{"formula": "Al₃InGa₂P₂Sb₄", "sg": "C2", "xc": "PET-MAD-S 1.6 (machine-learned potential)", "longitudinal acoustic velocity (polycrystalline average) [km s⁻¹]": 4.666, "aggregate shear-wave velocity V_S [km s⁻¹]": 2.643, "θ_D from the mean sound velocity [K]": 292.1}